bare TiN(100), surface Ti atom (bonded to 5 N, and to O of the adsorbate; 0.1 Å below the adsorbate-free surface's top heavy atom; one of 3 alike) beside intact adsorbed tricarbonyl(2,3-dimethylbutadiene)ruthenium, coverage 0.86 per nm² | RPBE ΔSCF on r2SCAN+rVV10 geometries (remark: its lab check passed, but had no case like this; its calibration, in a metal, may not carry over) | Ti 2p3/2 core-electron binding energy (CEBE) from E_F on a scale anchored to one measured line 454.92 eV